Calculated properties

| compound | space group | system | functional | remark | result | experimental value |
|---|---|---|---|---|---|---|
| Ti3ScN4 | Cmmm, No. 65 | (201) slab | the study of adsorption in HSE06 (starting from r2SCAN's structures) | - | ΔE_H* (HSE06) 0.14 eV; HSE06 adsorption energy of OH -1.02 eV; ΔE_ads(H) − ΔE_ads(OH) (HSE06) 1.16 eV | - |
| Rh6Sc2B | Fm-3m, No. 225 | - | r²SCAN | - | bulk modulus B0 214 GPa | - |
| MgCu2GeTe4 | I-42m, No. 121 | - | HSE | - | volume 28.6 Å³ per atom | - |
| Y2CI2 | R-3m | - | HSE06+D3 | - | formation energy from the elements -1.22 eV atom⁻¹ | - |
| 1T-TiTe2 | - | - | r2SCAN+D4 | - | D_calc 6.06 g/cm^3; Fermi-level density of states 0.41 per eV per atom | density = 6.28 g/cm³ |
| YS2 | P21/c, No. 14 | (101) slab | r²SCAN | - | surface formation energy 0.73 J/m² | - |
| NiDySi2 | Cmcm, No. 63 | - | r²SCAN | 4f moments left out | net spin moment 0.00 μ_B/atom | - |
| Zn8Cu4Y | I4/mmm, No. 139 | - | r²SCAN | - | shear modulus μ 41 GPa; Young's modulus E 109 GPa | - |
| Sr4ZrRu3O12 | C2/m | - | HSE | - | calculated minimum direct energy gap 1.52 eV | - |
| Ca4Zr4Ge7RuO28 | P1 | - | r²SCAN | - | volume 13.5 Å³ per atom | - |
| B20 RuGe | P213, No. 198 | - | HSE06 with spin-orbit coupling where it matters, at 300 K | - | valence-band DOS effective mass md* from HSE06 3.45 m0 | - |
| Ta3Ge2 | P4/mbm | (100) surface | GGA-PBEsol | - | WF 4.02 eV | - |
| Ta7HfMg4N12 | P-31m, No. 162 | - | r²SCAN | - | bulk modulus B0 287 GPa | - |
| cubic perovskite SrFeO3 | Pm-3m | - | r2SCAN+rVV10 | - | shear modulus μ 108 GPa; Young's modulus E 265 GPa | - |
| Ru2Ta | Pnma, No. 62 | - | r²SCAN | - | shear modulus μ 119 GPa; Young's modulus E 313 GPa | - |
| WNbO5 | P-1, No. 2 | (2-10) slab | r²SCAN | - | surface formation energy 0.98 J/m² | - |
| HfGe | Pnma, No. 62 | Be_i defect | r²SCAN | - | binding energy Eb of one inserted Be atom -2.36 eV; relaxation volume of one Be interstitial 11.2 Å3; Δμ_tot of the cell upon incorporation of a single Be atom 0.00 Bohr magnetons | - |
| LaBiO4 | C2/c | - | r²SCAN | - | formation energy from the elements -2.16 eV atom⁻¹ | - |
| MnNiBi2O6 | P21/c, No. 14 | - | r²SCAN | - | bulk modulus B0 157 GPa | - |
| TbAsTe | Pnma, No. 62 | - | r²SCAN | 4f moments left out | net spin moment 0.00 μ_B/atom | - |
| SbAsTeSe2 | R3m, No. 160 | - | r2SCAN+D4 | - | bulk modulus B0 34 GPa | - |
| SnSc3O | Pm-3m, No. 221 | - | r2SCAN+rVV10 | - | volume 17.3 Å³ per atom | - |
| Ga5As3Te3 | Cm, No. 8 | - | r²SCAN | - | volume 26.5 Å³ per atom | - |
| AlGaCu2Se2S2 | C2, No. 5 | - | r²SCAN | - | volume 20.0 Å³ per atom | - |